DFT results

CsGa7 (R-3m), structure optimized with r2SCAN by r2SCAN + SOC → ballistic conductance per area (across the (0001) plane) 0.0571 ×10¹⁵ S/m², ballistic conductance per area (across the (10-10) plane) 0.184 ×10¹⁵ S/m², ballistic conductance per area (across the (11-20) plane) 0.185 ×10¹⁵ S/m², ballistic conductance per area (across the (10-11) plane) 0.181 ×10¹⁵ S/m²
YCu2Sn2 (P4/nmm), structure optimized with r2SCAN by LAK → ballistic conductance per area (across the (001) plane) 0.383 ×10¹⁵ S/m², ballistic conductance per area (across the (100) plane) 0.492 ×10¹⁵ S/m², ballistic conductance per area (across the (110) plane) 0.471 ×10¹⁵ S/m², ballistic conductance per area (across the (101) plane) 0.491 ×10¹⁵ S/m², ballistic conductance per area (across the (111) plane) 0.470 ×10¹⁵ S/m²
Hf3Ni4Ge4 (Immm), relaxed using the r2SCAN functional, a the shortest axis and c the longest by LAK → ballistic conductance per area (across the (001) plane) 0.130 ×10¹⁵ S/m², ballistic conductance per area (across the (100) plane) 0.227 ×10¹⁵ S/m², ballistic conductance per area (across the (010) plane) 0.176 ×10¹⁵ S/m², ballistic conductance per area (across the (110) plane) 0.219 ×10¹⁵ S/m², ballistic conductance per area (across the (101) plane) 0.225 ×10¹⁵ S/m², ballistic conductance per area (across the (011) plane) 0.180 ×10¹⁵ S/m²
ZrRu2 (P63/mmc), r2SCAN structure by r2SCAN + SOC → ballistic conductance per area (across the (0001) plane) 0.489 ×10¹⁵ S/m², ballistic conductance per area (across the (10-10) plane) 0.406 ×10¹⁵ S/m², ballistic conductance per area (across the (11-20) plane) 0.409 ×10¹⁵ S/m², ballistic conductance per area (across the (10-11) plane) 0.454 ×10¹⁵ S/m²